Computed values

amorphous HfO$_{2}$ surface at a coverage of 6.7 OH per nm², Hf atom (bonded to 4 F, and to 3 O of the surface) of intact adsorbed HfF4, coverage = 0.84/nm2 by r2SCAN ΔSCF on r2SCAN+rVV10 geometries (remark: not checked against measurements; one small patch, and a learned potential made the glass; less sure for a transition metal in a compound) -> Hf 4f7/2 chemical shift referenced to the hafnium atom bonded to 4 F in the free HfF$_{4}$ molecule -3.25 eV, Hf 4f7/2 BE shift, initial-state part (reference: Hf bonded to 4 F in gas-phase HfF$_{4}$) -1.03 eV, screening contribution to the Hf 4f7/2 binding energy shift with respect to Hf bound to 4 F atoms in gaseous HfF$_{4}$ -2.22 eV
amorphous SiO$_{2}$ surface at a coverage of 4.1 OH per nm², Hf atom (in C2H6HfO2; bonded to 2 O, and to 3 O of the surface) of the adsorbed product of the step O-H* + O-Hf(OMe)3* → (O)2Hf(OMe)2* + MeOH (earlier: Hf(OMe)4 monomer binds at O-H and loses OMe as MeOH), coverage = 0.69/nm2 by PBEsol ΔSCF on r2SCAN+rVV10 geometries (remark: not checked against measurements; one small patch, and a learned potential made the glass; the surface is metastable, as it has a lower form; the product may have lower forms; less sure for a transition metal in a compound) -> core-level Hf 4f7/2 binding-energy shift (relative to Hf bonded to 4 O in gaseous Hf(OMe)4) 0.93 eV